Simulation summary

When In7P2As3Sb2 (R3m) (-2.25% uniaxial strain along [1-100]) is calculated with HSE06, the calculated band gap is 0.00 eV.